DFT results

Mo(110): N2* → 2 N* was studied in harmonic transition-state theory on RPBE//rev-vdW-DF2, where its base-10 logarithm of the forward reaction rate constant in s⁻¹ at 200 °C equals 7.6, its base-10 logarithm of the forward reaction rate constant in s⁻¹ at 300 °C equals 8.6, its base-10 logarithm of the forward reaction rate constant in s⁻¹ at 400 °C equals 9.4, its common logarithm of the rate constant of the back reaction in s⁻¹ per site, at 300 °C and unit coverages equals -9.0 and its log₁₀ of the surface reaction probability per collision from the gas phase at 300 °C equals -1.1.
the reaction Ru(EtCp)2* → Ru(cyclo[C(CHCH3)CHCHCHCH])(EtCp)* + H* on Ru(0001) precovered with 7.5 O per nm² (1.59 nm² of surface per periodic cell) was studied in harmonic transition-state theory on rev-vdW-DF2 (remark: this method missed its lab check on clean surfaces' barriers; the barrier may be too high, as the path starts above the reactants' lowest state; may be too fast, as any rise to the separated fragments isn't counted), where its base-10 logarithm of the forward reaction rate constant in s⁻¹ at 200 °C equals 4.6, its base-10 logarithm of the forward reaction rate constant in s⁻¹ at 300 °C equals 6.1 and its base-10 logarithm of the forward reaction rate constant in s⁻¹ at 400 °C equals 7.1.